When a neutral missing Zn atom (v_Zn) in RhPt₂Zn₄ [I4/mmm] (28-atom host supercell, chemical potentials taken from the elemental phases) is calculated with r²SCAN, the ΔE_f is 1.89 eV.
When the GdAl₂Si₂(112̄0) surface [P3̄m1] (6.3 Å thick layer) is calculated with r²SCAN, the vacuum work function is 4.00 eV.
We ran HSE03 on the (100) surface of GdOCl [P4/nmm] (7.8 Å film) and found that its theoretical E_g is 5.29 eV.
We ran r²SCAN on a nanosheet of CaMnCl₆ and found that its theoretical max. energy gap near E_F is 1.907 eV and its theoretical occupied-unoccupied gap is 1.907 eV.
When a neutral Pd-on-P antisite (Pd_P) in ScPdP [Pnma] (supercell of 24 atoms) is calculated with r²SCAN+rVV10, the theoretical occupied-unoccupied gap is 0.000 eV.
When the InAlPAs(1 0 0) surface [Pmn2₁] (8.2 Å thick layer) is calculated with r²SCAN, the valence band maximum below the vacuum level is 5.65 eV.
We ran r²SCAN+rVV10 on the AgCd₂AlO₄(1 0 0) surface [I4̄2m] (7.6 Å thick layer) and found that its valence band maximum below the vacuum level is 6.77 eV.
We ran TM on a neutral S-on-Se antisite (S_Se) (next to 3 Mo) in WMo₃S₄Se₄ [P6̄m2] (36-atom host supercell, chemical potentials taken from the elemental phases) (remark: doubtful: it includes the strain energy of another functional's geometry) and found that its ΔE_f is -0.40 eV.